{"formula": "BaSr₃Cu₂As₂O₂", "sg": "Pm, monoclinic", "xc": "GGA-PBEsol", "remark": "doubtful", "εs": 21.5}
{"formula": "Ca₃HfTi₂Ir₃Ga₃", "sg": "Imm2, orthorhombic", "xc": "GGA-PBEsol", "remark": "doubtful", "εs": 40.7}
{"formula": "Rb₂MgFeH₆", "sg": "P3̄m1, trigonal", "xc": "SG4", "εs": 8.2}
{"formula": "La6MoO12", "sg": "R-3", "xc": "GGA-PBEsol", "εs": 29.5}